Computed values

| compound | system | theory | remark | +4/+2 CTL referenced to the VBM of amorphous HfO2 [eV] |
|---|---|---|---|---|
| O-deficient site (V_O) with 2 H added, close to the a-HfO2/a-SiO2 interface | z = 2.0 Å into amorphous HfO2, with z = 0 at interface 1 | HISS | one site in one model; the passivant doesn't stay bonded at the defect; the defect moves or rebonds away from this site; an unsure charge correction; the same calculation in HSE06 missed its lab check | 3.07 |